compound, symmetry, theory, result
C11H20Cl3NO3, "P21, No. 4", r²SCAN+rVV10, hole mass (along b) 2.7 m_e
Sr3SiH2, "Cmcm, No. 63", r²SCAN+rVV10, hole mass (along a) 0.58 m_e; hole mass (along b) 2.1 m_e; hole mass (along c) 3.9 m_e
cotunnite (PbCl2), -, r²SCAN+rVV10, hole mass (along a) 1.6 m_e; hole mass (along b) 2.3 m_e; hole mass (along c) 5.4 m_e
TlMnF4·H2O, C2/c, r²SCAN+U, hole mass (at 4° from a) 8.6 m_e; hole mass (at 4° from the normal to the ab plane) 16 m_e
CsTlCrO4 (cesium thallium chromium oxide), "P21/m, No. 11", r2SCAN, hole mass (along a) 0.53 m_e; hole mass (along b) 2.4 m_e; hole mass (normal to the ab plane) 10 m_e
CsLaS2, R-3m, r²SCAN+rVV10, hole mass (in the ab plane) 1.4 m_e; hole mass (along c) 2.1 m_e
KAsOF4, "P21/c, No. 14", r2SCAN, hole mass (along a) 9.2 m_e; hole mass (along b) 11 m_e
Tl2InCrCl6 (thallium indium chromium chloride), "R-3, No. 148", r²SCAN+U+rVV10, hole mass (in the ab plane) 1.1 m_e; hole mass (along c) 1.3 m_e
Ba2ZrMoO6, I4/mmm, r²SCAN+U, hole mass (in the ab plane) 4.8 m_e; hole mass (along c) 4.3 m_e
Ba2BiOsO6 (barium bismuth osmium oxide), "R-3, No. 148", r2SCAN, hole mass (in the ab plane) 2.1 m_e; hole mass (along c) 2.0 m_e
CuZnCl4, P-1, r²SCAN+rVV10, hole mass (at 21° from [1−1−1]) 1.2 m_e; hole mass (at 20° from [111]) 6.3 m_e; hole mass (at 9° from [01−1]) 14 m_e
Eu2Ba3Si2N6, "C2/c, No. 15", r2SCAN, hole mass (along a) 3.6 m_e; hole mass (along b) 13 m_e